Calculations on Cr on the In site in monoclinic Ag2In2Se3S (space group C2) (optimal growth conditions for forming the defect) with r²SCAN+rVV10 with HSE06 band edges yield a formation energy (EF = Eg/2) of 1.58 eV.

Calculations on a neutral missing N atom in rhombohedral Ta6C3N (space group R3) (N-rich) with DFT (r2SCAN) yield a formation energy of 2.53 eV.